Q: What does HSE06-D3(BJ) on r2SCAN+rVV10 geometries give for one Ne atom on free-standing graphene with a divacancy whose 4 rim atoms are replaced by N (remark: r2SCAN+rVV10 missed its lab check on the few such cases measured)?
A: The adsorption energy (in its physisorption well, negative if bound) is -0.031 eV.